Calculated properties

Formula & Symmetry & System & Functional & Result \\
\hline
ZnSnBr6 & R-3, no. 148 & - & PET-OMat-S (machine-learned potential) & Voigt–Reuss–Hill shear modulus 10.85 GPa; Young's modulus (Voigt–Reuss–Hill average) 27.76 GPa; second-order elastic constant C11 30.90 GPa; second-order elastic constant C12 10.68 GPa; second-order elastic constant C13 15.70 GPa; second-order elastic constant C33 50.36 GPa \\
MnZnSe2 & C2/m, no. 12 & +2% biaxial strain in the (001) plane & GGA-PBEsol & net spin moment 0.00 μB per atom \\